Simulation summary

Ru2V [Immm], -0.8% (100) biaxial strain by OFR2 => density of states within about 0.2 eV of the Fermi energy 1.351 states/eV per atom, average Fermi velocity 3.349 10⁵ m/s, strain energy per atom 2.670 meV atom⁻¹, average in-plane stress (σxx + σyy)/2 (tensile > 0) -3.634 GPa
IrBaGe3 [Fmm2] by r²SCAN => volume per atom 21.3 Å^3/atom
Cu2Ti2Si2AsP [P4mm] by HSE06 => formation energy from the elements -0.59 eV/atom
Sn3Si4Ge2C3 [Cm] by SG4 => volume per atom 18.2 Å^3/atom